Relaxed structures from a DFT study of interstitial H in amorphous In-W oxide (In:W = 5:1)

They can include metastable forms and reference structures, such as a clean host or a free molecule. Learned potentials proposed many of the starting structures, and made any amorphous part.

A periodic cell (HIn50O105W10, charge -1), relaxed in r2SCAN:
166
Lattice="13.1291 0 0 0 13.1291 0 0 0 13.1291" pbc="T T T"
O 10.716 6.679 0.012
O 8.016 5.989 0.1
In 9.336 8.288 0.301
In 3.567 9.582 0.36
O 0.341 12.068 0.483
O 3.296 1.191 0.57
In 9.276 11.665 1.072
O 6.322 0.492 1.168
W 12.749 3.728 1.202
O 5.188 5.527 1.228
O 12.958 5.489 1.176
O 12.157 1.473 1.345
O 10.863 3.806 1.345
O 5.455 9.439 1.303
In 9.934 1.742 1.439
O 1.473 3.226 1.438
In 12.222 7.479 1.419
O 3.218 11.406 1.353
O 7.983 8.07 1.85
In 7.1 6.135 1.975
O 10.718 8.678 2.118
O 2.554 8.709 2.21
O 8.56 0.201 2.339
In 5.498 3.651 2.3
O 7.842 10.615 2.27
In 3.361 0.772 2.555
W 6.638 9.267 2.569
O 10.78 11.884 2.559
In 12.691 12.891 2.582
O 2.268 5.883 2.675
O 7.726 4.364 2.805
W 6.618 0.301 2.922
In 1.987 10.912 2.893
O 0.205 7.808 3.144
O 1.62 13.024 3.131
O 6.115 7.528 3.238
O 12.962 3.625 3.254
O 4.96 12.815 3.341
O 9.868 2.217 3.434
O 3.684 2.667 3.362
O 6.549 1.982 3.524
In 1.946 3.865 3.473
W 1.996 7.463 3.457
O 13.113 10.934 3.549
In 11.139 10.035 3.595
O 5.17 4.756 4.022
O 5.909 10.03 4.062
In 9.63 0.063 4.345
O 7.423 12.591 4.45
O 11.806 0.556 4.513
In 11.578 2.732 4.496
In 8.233 3.247 4.497
O 3.505 7.405 4.618
O 2.162 9.684 4.612
O 8.242 8.694 4.81
In 5.478 6.618 4.937
O 9.688 11.067 4.979
O 1.175 6.795 5.148
O 10.373 6.933 5.186
In 7.514 10.728 5.25
In 4.586 3.336 5.421
O 2.489 4.005 5.534
O 10.113 3.995 5.525
O 7.688 6.084 5.475
O 11.952 9.239 5.486
O 8.859 1.567 5.704
In 0.551 10.521 5.657
In 12.421 7.239 5.9
In 3.75 9.377 5.896
O 4.165 1.235 5.969
W 8.863 7.497 5.952
O 1.649 12.556 6.005
O 12.826 2.504 6.157
O 6.609 3.232 6.18
O 4.003 11.496 6.161
O 5.468 8.371 6.274
In 12.958 0.475 6.396
O 12.217 5.221 6.538
In 2.732 6.066 6.485
O 4.785 5.431 6.601
O 12.33 11.661 6.718
W 3.29 13.048 6.784
In 10.491 10.69 6.894
W 10.637 4.623 7.197
In 6.841 5.139 7.239
O 2.708 8.048 7.218
O 9.586 8.729 7.19
O 7.258 10.501 7.244
In 1.198 3.329 7.274
In 7.819 1.864 7.442
O 9.557 12.582 7.536
O 1.994 1.368 7.649
O 8.661 4.052 7.743
O 7.697 7.232 7.656
O 1.29 10.163 7.658
O 10.117 6.229 7.806
O 1.586 5.183 7.926
O 0.062 7.699 7.883
In 6.342 8.839 8.051
O 6.771 0.33 8.302
O 11.193 3.482 8.45
O 12.521 0.442 8.536
O 3.858 12.771 8.479
W 1.451 8.532 8.641
In 7.969 11.8 8.738
O 11.046 10.477 8.873
In 12.915 11.306 8.95
In 10.527 0.596 9.04
O 6.354 4.802 9.187
In 9.246 7.845 9.191
O 3.367 9.416 9.275
O 5.234 2.321 9.443
O 8.854 1.982 9.48
In 1.181 1.06 9.631
O 0.756 3.113 9.582
O 3.584 4.451 9.617
O 2.196 7.189 9.784
O 1.443 12.165 9.768
In 5.48 0.29 9.941
In 8.499 4.121 9.895
O 8.274 9.812 9.906
O 6.18 11.263 9.916
O 6.037 8.265 9.967
O 0.563 9.378 10.048
In 1.616 5.141 10.051
In 3.253 11.224 10.128
W 5.118 3.883 10.291
O 8.564 6.215 10.265
O 9.295 12.478 10.349
O 12.733 5.528 10.513
In 12.001 3.496 10.55
In 4.045 7.931 10.63
O 10.562 8.399 10.69
In 10.228 10.568 10.836
O 11.29 1.472 10.925
O 10.15 4.144 11.18
O 12.1 11.615 11.188
O 3.974 12.797 11.235
O 4.976 5.993 11.265
W 6.737 10.024 11.298
O 6.88 3.888 11.381
In 11.972 7.143 11.417
In 9.045 1.169 11.509
In 6.958 6.512 11.455
O 6.823 0.86 11.656
O 1.232 1.097 11.793
O 4.985 9.808 11.784
O 4.45 3.205 11.927
O 2.309 10.616 12.049
O 2.176 4.757 12.129
O 7.529 8.504 12.125
In 0.259 10.307 12.158
H 6.683 0.132 12.296
O 7.373 11.202 12.419
In 12.265 0.329 12.465
In 2.363 2.737 12.648
O 12.843 3.341 12.585
O 3.276 7.767 12.582
O 12.966 8.396 12.805
In 2.455 12.639 12.818
O 9.941 10.198 12.889
In 3.725 5.797 13.008
O 10.102 0.155 13.086
In 6.408 2.575 13.079
O 8.68 2.611 13.101
In 9.587 4.704 13.052

A periodic cell (HIn50O105W10, charge -1), relaxed in HSE06:
166
Lattice="13.1291 0 0 0 13.1291 0 0 0 13.1291" pbc="T T T"
O 10.696 6.708 0.009
O 7.995 5.891 0.107
In 9.355 8.335 0.326
In 3.574 9.558 0.345
O 0.341 12.087 0.467
O 3.271 1.181 0.58
In 9.318 11.674 1.076
O 6.369 0.418 1.164
W 12.749 3.728 1.204
O 5.181 5.518 1.225
O 12.931 5.482 1.189
O 5.456 9.409 1.31
O 3.194 11.358 1.34
O 12.16 1.473 1.352
In 9.943 1.744 1.444
O 1.462 3.236 1.433
O 10.864 3.803 1.354
In 12.226 7.483 1.413
O 7.994 8.021 1.824
In 7.098 6.11 1.974
O 10.745 8.698 2.118
O 2.564 8.681 2.224
O 7.886 10.554 2.187
O 8.591 0.196 2.35
In 5.503 3.653 2.311
W 6.668 9.247 2.536
In 3.349 0.797 2.564
O 10.812 11.874 2.553
In 12.704 12.893 2.576
O 2.259 5.878 2.704
O 7.708 4.363 2.843
W 6.623 0.283 2.911
In 2 10.908 2.902
O 0.218 7.792 3.127
O 1.63 13.013 3.115
O 6.157 7.522 3.24
O 12.972 3.614 3.254
O 4.952 12.847 3.32
O 9.88 2.219 3.437
O 3.675 2.682 3.354
O 6.566 1.959 3.493
In 1.943 3.873 3.476
W 1.997 7.456 3.462
O 0 10.943 3.547
In 11.163 10.043 3.599
O 5.161 4.765 4.022
O 5.987 10.036 4.013
In 9.63 0.067 4.333
O 7.42 12.547 4.402
O 11.799 0.559 4.512
In 11.593 2.725 4.487
In 8.231 3.218 4.49
O 3.492 7.405 4.627
O 2.159 9.7 4.618
In 5.469 6.64 4.928
O 8.272 8.686 4.854
O 9.704 11.082 4.983
O 1.172 6.812 5.157
O 10.385 6.945 5.189
In 7.544 10.711 5.248
In 4.585 3.354 5.421
O 2.498 4.006 5.53
O 10.124 3.953 5.534
O 7.702 6.096 5.503
O 11.968 9.244 5.471
O 8.816 1.539 5.688
In 0.547 10.535 5.656
In 12.428 7.255 5.901
In 3.701 9.39 5.94
O 4.141 1.244 5.989
W 8.889 7.486 5.981
O 1.627 12.593 6.04
O 12.843 2.502 6.151
O 6.6 3.234 6.168
O 5.443 8.421 6.248
O 3.954 11.513 6.173
In 12.926 0.476 6.396
In 2.729 6.071 6.488
O 12.185 5.252 6.552
O 4.793 5.464 6.587
O 12.321 11.66 6.712
W 3.273 13.067 6.807
In 10.482 10.702 6.904
W 10.618 4.63 7.179
In 6.841 5.138 7.229
O 2.712 8.041 7.239
O 9.595 8.737 7.208
O 7.257 10.534 7.236
In 1.215 3.316 7.271
In 7.822 1.875 7.439
O 1.282 10.148 7.647
O 9.553 12.582 7.561
O 2.013 1.386 7.69
O 8.649 4.022 7.739
O 10.027 6.228 7.729
O 7.676 7.26 7.654
O 1.611 5.157 7.924
O 0.077 7.697 7.885
In 6.343 8.864 8.011
O 6.784 0.379 8.356
O 12.504 0.452 8.525
O 11.18 3.54 8.454
O 3.86 12.766 8.483
W 1.448 8.53 8.655
In 7.958 11.821 8.742
O 11.054 10.516 8.873
In 12.922 11.305 8.931
In 10.526 0.572 9.068
O 6.338 4.679 9.139
In 9.204 7.849 9.196
O 3.327 9.425 9.296
O 8.884 1.977 9.499
In 1.147 1.077 9.637
O 5.108 2.276 9.551
O 0.731 3.124 9.583
O 3.59 4.479 9.649
O 1.421 12.186 9.747
O 2.195 7.191 9.78
In 8.496 4.101 9.889
O 6.019 8.321 9.921
O 8.282 9.812 9.895
O 6.202 11.274 9.923
In 5.478 0.263 9.982
In 1.605 5.143 10.049
O 0.558 9.379 10.036
In 3.205 11.232 10.127
O 8.509 6.197 10.214
W 5.104 3.872 10.306
O 9.294 12.473 10.36
O 12.738 5.541 10.54
In 11.991 3.511 10.551
In 4.058 7.94 10.613
O 10.567 8.391 10.642
In 10.232 10.56 10.821
O 11.305 1.476 10.931
O 10.151 4.184 11.166
O 5.022 6.012 11.233
O 12.098 11.608 11.197
O 3.964 12.757 11.248
W 6.743 10.002 11.274
O 6.877 3.869 11.357
In 11.952 7.151 11.415
In 9.039 1.153 11.517
In 6.989 6.494 11.496
O 6.822 0.867 11.69
O 1.247 1.111 11.787
O 5.007 9.788 11.788
O 4.453 3.289 11.985
O 2.177 4.752 12.125
O 7.554 8.479 12.097
O 2.292 10.609 12.051
In 0.252 10.315 12.162
H 6.672 0.176 12.362
O 7.376 11.155 12.394
In 12.266 0.331 12.461
O 12.816 3.354 12.598
O 3.313 7.747 12.565
In 2.371 2.739 12.655
O 12.938 8.408 12.796
In 2.455 12.628 12.828
O 9.951 10.214 12.874
In 3.764 5.769 12.956
O 10.113 0.164 13.09
In 6.447 2.621 13.084
O 8.709 2.606 13.092
In 9.62 4.7 13.052
